DFT results

At the PET-OMat-S+D3(BJ) (machine-learned potential) level, AlGa5Sb6 in Cm, no. 8 shows a Voigt–Reuss–Hill shear modulus of 30.06 GPa, a VRH-averaged elastic modulus E of 74.88 GPa, a Poisson's ratio (Voigt–Reuss–Hill average) of 0.246, a theoretical Vickers hardness (H_v, empirical model) of 4.539 GPa, a polycrystalline longitudinal sound velocity of 4.099 km s⁻¹ and a transverse sound velocity v_t of the polycrystalline aggregate of 2.380 km s⁻¹. At the PBE+U level, Mn3Cu2SbO8 in R-3m, no. 166 shows a ΔE_f of -1.67 eV per atom.